DFT results

r²SCAN predicts that As replacing Ga in chalcopyrite copper gallium telluride (25% As-doped) has a calculated largest energy gap near the Fermi level of 0.436 eV and a calculated ε(lowest unoccupied) − ε(highest occupied) of 0.436 eV. As measured, undoped CuGaTe2 (chalcopyrite, I-42d) has a band gap of 1.23 eV.

PET-OMat-S (machine-learned potential) predicts that Sc substituting for Hf (16-fold site) in HfCr3 (space group C2/m) (1 in 9) has a substitution energy E$_{sub}$ of 0.70 eV.

r2SCAN+SOC predicts that W substituting for Mo (site 1 of 3) in TiMo3Al12 (space group Cm) (1 in 6) (remark: doubtful: it includes the strain energy of another functional's geometry) has a substitution energy E$_{sub}$ of 0.67 eV.

HSE gives Re substituting for Mo in Zr6MoAg (space group C2/m) (1 in 4) a mean density of states in a window of roughly ±0.4 eV centred on E$_F$ of 0.814 states/eV per atom.

HSE gives a (11$\bar{2}$0) slab of Zn$_6$NiIrBa$_2$ (space group R$\bar{3}$m, rhombohedral) (t$_{film}$ = 13.2 Å) (remark: doubtful: it includes the strain energy of another functional's geometry) a surface energy per unit area of 0.94 J m⁻².

HSE predicts that a (010) surface slab of NbTa$_2$AsP$_2$ (thickness ≈ 15 Å, indexed as {10-10} in the underlying hexagonal cell, Mo substituted for the outermost Ta) has a calculated VBM–CBM gap of 0.00 eV.

GGA-PBEsol predicts that V$_4$Ni$_3$CuO$_{14}$ (space group P1, triclinic) (remark: doubtful) has a bulk modulus B$_0$ of 96 GPa.

HSE06+D3(BJ) gives a 2D form of TaZr$_2$Se$_6$ (space group R$\bar{3}$, rhombohedral) (2 ML) a calculated VBM–CBM gap of 0.00 eV.

r2SCAN+rVV10 predicts that a (10$\bar{1}$1) slab of Cu$_2$Ag$_7$ (space group R$\bar{3}$, rhombohedral) (t$_{film}$ = 8.3 Å) has a surface energy per unit area of 1.42 J m⁻².

HSE predicts that Sb replacing Bi in BiAgBa (space group P6$_3$/mmc, hexagonal) (substitution level 1/8) has a calculated ε(lowest unoccupied) − ε(highest occupied) of 0.076 eV.

LDA predicts that Sb replacing Hg in GaHg$_2$CuSe$_4$ (space group I$\bar{4}$2m, tetragonal) (substitution level 1/8) (remark: doubtful: it includes the strain energy of another functional's geometry) has a substitution energy E$_{sub}$ of 1.63 eV.

HSE gives the (11-20) surface of Be2HgZnTe4 (space group P3m1) (6.3 Å film) a surface energy per unit area of 0.17 J m⁻².

HSE predicts that Ag replacing Ta (site 1 of 2) in Ta$_4$SrO$_{11}$ (space group P6$_3$22, hexagonal) (substitution level 1/8) has a calculated largest energy gap near the Fermi level of 2.738 eV and a calculated ε(lowest unoccupied) − ε(highest occupied) of 2.058 eV.

GGA-PBEsol predicts that ordered Ba$_{1.5}$Sr$_{1.5}$LaIn$_4$ (space group I4/mmm, tetragonal) (remark: doubtful: the cell and its end members may not have kept one structure) has an energy relative to the composition-weighted average of Sr$_3$LaIn$_4$ and Ba$_3$LaIn$_4$ in their P4/mmm forms of 0.606 meV/atom.

GGA-PBEsol predicts that a (11$\bar{2}$0) slab of cesium hexafluoroiodate(V) (CsIF$_6$) (space group R$\bar{3}$, rhombohedral) (t$_{film}$ = 4.1 Å) has a surface energy per unit area of 0.07 J m⁻².

r²SCAN gives a (11$\bar{2}$0) slab of Al$_4$Cu$_2$Ni$_3$Pt (space group P3m1, trigonal) (t$_{film}$ = 4.0 Å) a WF of 4.65 eV.